crystal, symmetry, system, theory, remark, result
adsorbed CCN on Al/Co-terminated CoAl(110), -, -, RPBE//rev-vdW-DF2, the same calculation in rev-vdW-DF2 missed its lab check, "ΔE_form with CH4, NH3 and H2 gases as the energy reference 4.40 eV"
CaNi4B, No. 191, relaxed using the r2SCAN functional, PBEsol, -, G/A (ballistic) across (0001) 0.384 ×10¹⁵ S/m²; G/A (ballistic) across (10-10) 0.428 ×10¹⁵ S/m²; G/A (ballistic) across (11-20) 0.425 ×10¹⁵ S/m²; G/A (ballistic) across (10-11) 0.450 ×10¹⁵ S/m²
β-Si3N4 (0001) with surface densities of 6.0 nm⁻² for NH2 and 6.0 nm⁻² for NH, -, "C atom (in C8H10O2Ru; bonded to 3 C and Ru; one of 2 alike) of the adsorbed product of the step Ru(dmbd)(CO)3 → Ru(dmbd)(CO)2* + CO (dmbd = 2,3-dimethylbutadiene), adsorption density 0.67 nm⁻²", r²SCAN+rVV10, the product may have lower forms, shortest C–C bond 1.42 angstrom; maximum C–C bond length 1.50 angstrom; internuclear distance of the carbon-ruthenium bond 2.20 angstrom; vertical distance above the highest heavy atom of the adsorbate-free surface 3.9 angstrom
"Pca21-phase HfO2 with Ta on 12.5% and vacancies on 3.12% of the cation sites, the vacancies compensating the dopant charge", -, "σ = 0, one Hf27Ta4O64 SQS supercell, coherent polarization reversal with polar/spacer layer exchange", r²SCAN+rVV10, -, V‡ per cation site 34.91 Å^3; theoretical band-gap energy (at the transition state) 4.41 eV
LaAu, No. 62, "relaxed using the r2SCAN functional, b the shortest axis and a the longest", r²SCAN + SOC + Boltzmann transport with a constant mean free path, the same calculation in r2SCAN missed its lab check; a component's sign depends on the scattering that is assumed, "ordinary low-field Hall coefficient R_H for B ∥ a at 295 K (negative for electrons) 4.08 ×10⁻¹⁰ m³/C; ordinary R_H at 295 K (H ∥ b, low-field limit, negative if electron-like) 3.47 ×10⁻¹⁰ m³/C; ordinary weak-field Hall coefficient at 295 K with the field along the c axis (negative for electron-like carriers) -1.71 ×10⁻¹⁰ m³/C; direction-averaged ordinary low-field Hall coefficient R_H at 295 K (negative for electrons) 1.95 ×10⁻¹⁰ m³/C"
amorphous indium gallium zinc oxide with an atomic ratio of In:Ga:Zn = 2:1:2, -, "O atom (bonded to 2 In and 1 Zn; 3.64 Å from the defect) at an O vacancy holding two H (charge 0; as two H on metals; the missing O was bonded to 3 In and 1 Ga; nearest metals Ga at 1.9 Å, In at 2.3 Å, In at 2.6 Å, In at 2.6 Å and Ga at 3.3 Å)", r2SCAN, not checked against measurements; a learned potential made the glass; with the core hole its sign may differ, initial-state chemical shift of the O 1s binding energy from its mean in the defect-free film -0.33 eV; initial-state chemical shift of the O 1s XPS binding energy from the same atom's defect-free value 0.05 eV
removal of one oxygen atom from an isolated AsOF molecule to leave AsF, -, -, PBE0-D3(BJ)//ωB97X-D3(BJ), not checked against measurements, dissociation energy at 0 K 5.30 eV
IGZO (InGaZnO4), No. 10, "gallium self-interstitial, Ga and Zn ordered in rows, charge +2, spin 1/2, about Cs symmetry, nucleus: O with 1 Ga at 1.91 Å, 1 Zn at 2.08 Å and 2 In at 2.22 Å, 2.96 Å from the atom with the most spin, mean of 2 alike", HSE06, this charge is never the stable one, ¹⁷O principal hyperfine coupling constant (smallest in magnitude) -75.4 MHz; ¹⁷O A-tensor eigenvalue of intermediate magnitude -75.5 MHz; principal component of A(¹⁷O) with the largest absolute value -113 MHz; core-polarization contribution to the ¹⁷O isotropic hyperfine coupling constant 8.98 MHz
"Ta(NtBu)(NEt2)3 adsorbed on hydroxylated monoclinic ZrO2(-111), with 4.5 bridging OH per nm²", -, "adsorbed without dissociation, 0.56/nm²", rev-vdW-DF2//r²SCAN+rVV10, not checked against measurements, binding energy to the surface (negative if bound) -1.17 eV
the gas-phase dissociative electron attachment e⁻ + Ir(acac)(cod) → Ir(acac)⁻ + cod, -, "acac: acetylacetonato, cod: 1,5-cyclooctadiene", ωB97M-V//ωB97X-D3(BJ), not checked against measurements; a ground state's spin is unsure, 0 K thermochemical limit for the reaction 4.31 eV
gas-phase reaction NiF2 → NiF + F, -, -, CCSD(T)//PBE0-D3(BJ), the program warned about an electronic state; a large T1 diagnostic, ΔH_rxn at 298 K 503.7 kJ/mol
Si3≡Si• center with its central Si replaced by N near the interface between HfO2 and Si(001), -, "depth 0.7 Å in the Si, lower (001) face against HfO2, interface 2", HISS, one site in one model; a metastable level in HSE06; its depth differs with its charge; the same calculation in HSE06 missed its lab check, (-1/-2) charge transition level above the Si VBM 1.20 eV
SrAg2, No. 74, "r2SCAN-relaxed structure, a < b < c", r²SCAN + SOC + Boltzmann transport with a constant mean free path, the same calculation in r2SCAN missed its lab check, "ordinary low-field Hall coefficient R_H for B ∥ a at 295 K (negative for electrons) -4.78 ×10⁻¹⁰ m³/C; ordinary R_H at 295 K (H ∥ b, low-field limit, negative if electron-like) -3.21 ×10⁻¹⁰ m³/C; ordinary weak-field Hall coefficient at 295 K with the field along the c axis (negative for electron-like carriers) -2.37 ×10⁻¹⁰ m³/C; direction-averaged ordinary low-field Hall coefficient R_H at 295 K (negative for electrons) -3.45 ×10⁻¹⁰ m³/C"
single Ru adatom on the Ta(110) surface whose outermost layer is one-quarter Ni, -, -, PBEsol, the same calculation in r2SCAN+rVV10 missed its lab check on metal adatoms; the added element's arrangement is assumed, adatom binding energy relative to the free atom (negative = bound) -7.482 eV
gaseous MoPhCl5, -, name: pentachloro(phenyl)molybdenum, ωB97M-V without VV10//ωB97X-D3(BJ), not checked against measurements, electronic contribution to the mean static polarizability 30.3 Å^3
bilayer of a-Al2O3 on top of a-SiO2, -, Si atom (bonded to 3 O at 1.62 to 1.64 Å; 1.5 Å from the defect's centre; 5.5 Å into the amorphous SiO2 from the interface) at an O vacancy (charge 0; 5.9 Å into the amorphous SiO2 from the interface) in a stack, HSE06 ΔSCF, atoms' shifts narrowly missed their lab check; one small model of the interface; the frozen core made Si's shifts 12% too large in test molecules, Si 2p chemical shift from the average binding energy in the bulk-like region of the amorphous SiO2 in the absence of the defect -0.71 eV
"GaN(0001), with three Cl for every four top Ga atoms", -, "etch step *GaCl2 + HF(g) → *GaCl2-F + H (on 1 N) (HF splitting its H-F bond), 1.05 nm² cell", RPBE//r²SCAN+rVV10, not checked against measurements; a barrierless path may exist; a higher saddle may lie on the way; other bonds change too; the polar slab has an unscreened field; the product isn't quite the equation's; the saddle covers only a later part of the step; the saddle covers only part of the step, reverse barrier 0.64 eV
4-layer stack of H-MoTe2 in AbA BcB AbA BcB stacking, -, "stacking listed bottom to top, anions in uppercase, under an out-of-plane electric field D/ε0, positive pointing up, fixed atomic positions", r²SCAN+rVV10, not checked against measurements, out-of-plane electronic polarisability per unit area over ε_0 (gradient of the potential step against field) 25.20 angstrom
Zr9Pt11, I4/m, r2SCAN structure, PBEsol + Boltzmann transport with a constant relaxation time, the same calculation in r2SCAN missed its lab check on Hall coefficients for a constant mean free path; the mean Hall coefficient's sign depends on the scattering that is assumed, ordinary low-field Hall coefficient R_H for B ∥ a at 295 K (negative for electrons) -1.44 ×10⁻¹⁰ m³/C; ordinary weak-field Hall coefficient at 295 K with the field along the c axis (negative for electron-like carriers) -0.354 ×10⁻¹⁰ m³/C; direction-averaged ordinary low-field Hall coefficient R_H at 295 K (negative for electrons) -1.08 ×10⁻¹⁰ m³/C
"zinc-blende-type Al0.67Sc0.33N alloyed with Zn and Ti at cation fractions of 4.17% and 4.17%, respectively", -, "unstressed, disorder represented by a single Al28Sc16Ti2Zn2N48 quasirandom cell", r²SCAN+rVV10, -, effective coordination number around Ti 4.0; mean bond length around Ti 1.929 angstrom; effective coordination number around N 3.8; mean bond length around N 1.955 angstrom
methylated amorphous SiO2 with 2.8 Si-CH3/nm² and 1.4 OH/nm² (model of SiOCH), -, "reaction O-H* + Si2H6 → O-SiH2(SiH3)* + H2, 1.45 nm² supercell, gas pressure 10 Pa", transition-state theory on HSE06-D3(BJ)//r²SCAN+rVV10, not checked against measurements; one patch of a glass that a learned potential made; the slab may have a lower form, decadic logarithm of the rate constant for release of the gaseous product from the surface in s⁻¹ at 250 °C 12.7
LaOsGe3, No. 107, relaxed using the r2SCAN functional, LAK + Boltzmann transport with a constant mean free path, the same calculation in r2SCAN missed its lab check, ordinary low-field Hall coefficient R_H for B ∥ a at 295 K (negative for electrons) 0.153 ×10⁻¹⁰ m³/C; ordinary weak-field Hall coefficient at 295 K with the field along the c axis (negative for electron-like carriers) 1.58 ×10⁻¹⁰ m³/C; direction-averaged ordinary low-field Hall coefficient R_H at 295 K (negative for electrons) 0.629 ×10⁻¹⁰ m³/C
CH2* → CH* + H* on the Si-terminated NiSi2(111) surface, -, -, harmonic transition-state theory on r²SCAN+rVV10//rev-vdW-DF2, the same calculation in rev-vdW-DF2 missed its lab check on barriers, log10 of the rate constant of the forward reaction in s⁻¹ at 200 °C -3.1; log10 of the rate constant of the forward reaction in s⁻¹ at 300 °C -0.3; log10 of the rate constant of the forward reaction in s⁻¹ at 400 °C 1.7; log10 of the backward rate constant in site⁻¹ s⁻¹ at 300 °C and unit coverages 4.1
Si0.5Ge0.5(100)(2×1) at 1 ML H coverage (one H on each dimer atom), -, "reaction Si2H6 → SiH2(SiH3)* + H* (opening one of the surface's Si-Ge bonds), in-plane cell area 1.22 nm²", rev-vdW-DF2//r²SCAN+rVV10, not checked against measurements; one random arrangement of the alloy, "ΔE, separated reactants → adsorbed products -0.37 eV"
GeClBr⁺ formation from gas-phase GeCl2Br (e⁻ + GeCl2Br → GeClBr⁺ + Cl + 2e⁻), -, -, CCSD(T)//ωB97X-D3(BJ), not checked against measurements, 0 K thermochemical limit for the reaction 11.83 eV
gas-phase reaction SiH3(OPh) → SiH3 + OPh, -, -, a collision-limit estimate on CCSD(T)//PBE0-D3(BJ), not checked against measurements, log10 of an upper bound on the high-pressure rate constant in s⁻¹ at 200 °C -24.1; log10 of an upper bound on the high-pressure rate constant in s⁻¹ at 300 °C -16.7; log10 of an upper bound on the high-pressure rate constant in s⁻¹ at 400 °C -11.4
aqueous cleavage of the Ge-N bond of Ge(OH)3-NHGeH3 (a cluster model of germanium oxynitride) by HF2⁻, -, "associative pathway, 3 additional explicit waters, etchant concentration 1 mol/L", LC-ωPBE-D3(BJ)/SMD//B3LYP-D4, this method missed its lab check, "overall free-energy barrier ΔG‡ (25 °C, largest climb from the reactants or any earlier minimum) 39.7 kJ/mol; per-bond log10 TST rate (rate in s⁻¹) for 1 M etchant at T = 25 °C 5.8"
displacement of one H2O from [Ni(H2O)6]²⁺(aq) by C2H2N3⁻(aq) to form [Ni(C2H2N3)(H2O)5]⁺(aq), -, "ligand, in any protonation state: 1,2,4-triazole", ωB97M-V/SMD//B3LYP-D4 with 12 explicit outer waters, this method missed its lab check; the method's mean absolute error on like measurements is 1.8 log units, log10 of the stability constant at 25 °C 8.5; ΔG°_rxn(25 °C) -48.8 kJ/mol
reaction Al(CH3)2(Cp)* → Al(CH3)2* + (Cp)* on Al-terminated γ-TiAl(110), -, -, optB88-vdW//rev-vdW-DF2, this method puts whole depositions too far uphill, "reaction energy relative to isolated adsorbed species, without coadsorbate interactions -0.08 eV"
amorphous In-Ga-Zn oxide (In:Ga:Zn = 3:1:2), -, "O atom (neighbours Ga at 1.82 Å (which has 4 O), Ga at 1.84 Å (4 O), In at 2.27 Å (6 O)), defect-free, quenched sample 4, 1 eV broadening, energy scale calibrated to ZnO's measured peak", r²SCAN with a full core hole, such values missed their lab check; a learned potential made the glass, "onset energy of the oxygen K-edge NEXAFS spectrum at the 0.25 Mb level 532.52 eV; E_centroid (O K-edge XAS, 528–548 eV) 538.58 eV; E_peak (O K-edge XAS, peak 1 of 2) 534.5 eV; O K-edge absorption peak energy (2nd of 2 peaks) 542.5 eV"
transition state of the gas-phase reaction HfCp2Cl2 + SiH(NH2)3 → HfHCpCl2 + Si(NH2)3(cyclo[CHCHCHCHCH]), -, singlet path; second reactant: a molecular model of a hydride on nitride; surface modeled: silicon nitride, ωB97X-D3(BJ), -, d(Hf–C) of the breaking bond 2.49 angstrom; bond order (Mayer) of the Hf–C bond undergoing cleavage 0.91; d(Si–H) of the breaking bond 1.67 angstrom; bond order (Mayer) of the Si–H bond undergoing cleavage 0.40; Hf-H distance (forming bond) 1.94 angstrom; Mayer bond order of the forming Hf-H bond 0.51
gas-phase dissociation Si(NMe2)2(NEtMe)⁻ → Si(NMe2)(NEtMe) + NMe2⁻, -, -, ωB97M-V//ωB97X-D3(BJ), not checked against measurements, dissociation energy D_0 2.56 eV